| Formula | Symmetry | System | Method | Remark | Result |
|---|---|---|---|---|---|
| PbCdBr₂I₂ | C2/m, monoclinic | strained +1.12% in shear between [010] and [001] | HSE06+D3 | - | calculated E_g 3.39 eV |
| TiSi₃C₄ | R3m, rhombohedral | - | PET-MAD-S 1.6 (machine-learned potential) | - | average volume per atom 11.0 Å³/atom |
| FeZn₅ | R32, rhombohedral | - | SevenNet-l3i5 (machine-learned potential) | not the ground state | bulk modulus 98 GPa |
| MgZn₃S₂Se₂ | R3m, rhombohedral | - | M06-HF | - | calculated direct gap E_g,dir 7.742 eV |
| Ga₂Al₂PSb₃ | Cm, monoclinic | - | PET-OMat-S (machine-learned potential) | - | VRH shear modulus G 31.11 GPa; polycrystalline Young's modulus (Hill) 77.71 GPa; Poisson's ratio (Voigt–Reuss–Hill average) 0.249; H_V (empirical estimate) 4.697 GPa; speed of sound (longitudinal, polycrystalline) 4.577 km s⁻¹; polycrystalline transverse sound velocity 2.646 km s⁻¹ |
| TiNi₅ | Cmmm, orthorhombic | uniaxial strain ∥ [001]: -2% | DFT-PBEsol | - | average volume per atom 10.9 Å³/atom |
| Co2ZnPb | Immm | - | DFT-r2SCAN | - | magnetic moment 0.39 Bohr magnetons per atom |
| Li₇O₂I₃ | I4/mmm, tetragonal | - | HSE06+BSE | - | index of refraction n at a wavelength of 589 nm accounting for electron-hole attraction 2.204 |
| NaAuS₂ | Pmmm, orthorhombic | - | MGGAC | - | directionally averaged hole effective mass (harmonic mean) 0.861 m_e |
| Cd₃ZnS₃Te | P3m1, trigonal | -1.5% (0001) biaxial strain | PET-OMat-S (machine-learned potential) | - | average volume per atom 26.4 Å³/atom |
| ordered GaP₀.₇₅As₀.₂₅ | P3m1, trigonal | - | PBEsol+D3(BJ) | without LO-TO splitting | highest Γ-point phonon frequency 386 1/cm |
| MgHfPtZn | F4̄3m, cubic | +1.5% biaxial strain parallel to (001), zero out-of-plane strain | DFT (LDA) | - | calculated E_g 0.00 eV |